Simulation summary

monoclinic Zn4Cd2Te5Se [Cm, no. 8] by WC (remark: doubtful: it includes the strain energy of another functional's geometry) → alloy formation enthalpy from the Cm parent compounds Cd6Te5Se and Zn6Te5Se 10.49 meV atom⁻¹